DFT-r2SCAN predicts that tetragonal Ge2NbO8Y (I-4m2) has a hole mass (in the ab plane) of 2.7 m_e and a hole mass (along c) of 4.8 m_e. DFT-HSE06 predicts that beta-F2Sn has a calculated band gap of 4.21 eV. DFT-r2SCAN predicts that rhombohedral Cs4F12Mg3Pb (R-3m) has a mean Bader charge (Cs) of 0.92 e, a mean Bader charge (Pb) of 1.60 e, a mean Bader charge (Mg) of 1.78 e and a mean Bader charge (F) of -0.89 e. DFT-r2SCAN predicts that rhombohedral CaMg2Pd2Sn2 (R-3m) has a width of hyperbolic range of 0.00 eV and a mean interband ε2 from 800 to 2500 nm of 32.